DFT results

Q: What does DD-r2SCANH with spin-orbit coupling give for ordered Ba$_{0.25}$Sr$_{0.75}$HI (No. 99)?
A: The DD-r2SCANH minimum direct gap minus fundamental gap is 0.00 eV.

Q: What does DD-r2SCANH with spin-orbit coupling give for ordered SrSn$_{0.5}$Ge$_{0.5}$O$_{3}$ (No. 87)?
A: The DD-r2SCANH minimum direct gap minus fundamental gap is 0.00 eV.

Q: What does DD-r2SCANH give for MgSc2S4 (P2/m)?
A: The DD-r2SCANH minimum direct gap minus fundamental gap is 0.00 eV.

Task: estimate the DD-r2SCANH with spin-orbit coupling result for Hg$_{3}$SnF$_{6}$ (No. 2).
Answer: DD-r2SCANH minimum direct gap minus fundamental gap 0.26 eV

Task: estimate the DD-r2SCANH with spin-orbit coupling result for Ca$_{2}$Ga$_{2}$O$_{5}$ (No. 46).
Answer: DD-r2SCANH minimum direct gap minus fundamental gap 0.00 eV

Q: What does DD-r2SCANH with spin-orbit coupling give for double perovskite Sr$_{2}$ZnTeO$_{6}$ (No. 87)?
A: The DD-r2SCANH minimum direct gap minus fundamental gap is 0.05 eV.

Q: What does DD-r2SCANH with spin-orbit coupling give for orthorhombic RbK3S3Cl2 (Pmn21, no. 31)?
A: The DD-r2SCANH minimum direct gap minus fundamental gap is 0.08 eV.

Task: estimate the DD-r2SCANH with spin-orbit coupling result for Cs$_{2}$PdSe$_{2}$ (No. 71).
Answer: DD-r2SCANH minimum direct gap minus fundamental gap 0.49 eV

Task: estimate the DD-r2SCANH with spin-orbit coupling result for Cs2VOF5 (I4mm).
Answer: DD-r2SCANH minimum direct gap minus fundamental gap 0.00 eV

Q: What does DD-r2SCANH with spin-orbit coupling give for Cs2LiPS4 (Fddd)?
A: The DD-r2SCANH minimum direct gap minus fundamental gap is 0.00 eV.

Q: What does DD-r2SCANH with spin-orbit coupling give for K3TlF4 (Fmm2)?
A: The DD-r2SCANH minimum direct gap minus fundamental gap is 0.02 eV.

Task: estimate the DD-r2SCANH with spin-orbit coupling result for Cs$_{2}$AgGeCl$_{5}$ (No. 8).
Answer: DD-r2SCANH minimum direct gap minus fundamental gap 0.03 eV

Q: What does DD-r2SCANH with spin-orbit coupling give for Mg3SbN (Pm-3m)?
A: The DD-r2SCANH minimum direct gap minus fundamental gap is 0.12 eV.

Q: What does DD-r2SCANH with spin-orbit coupling give for Ag$_{5}$PS$_{4}$Cl$_{2}$ (No. 38)?
A: The DD-r2SCANH minimum direct gap minus fundamental gap is 0.26 eV.

Q: What does DD-r2SCANH with spin-orbit coupling give for CaTaO$_{2}$N (No. 26)?
A: The DD-r2SCANH minimum direct gap minus fundamental gap is 0.06 eV.

Q: What does DD-r2SCANH with spin-orbit coupling give for K$_{2}$GeCl$_{4}$F$_{2}$ (No. 12)?
A: The DD-r2SCANH minimum direct gap minus fundamental gap is 0.00 eV.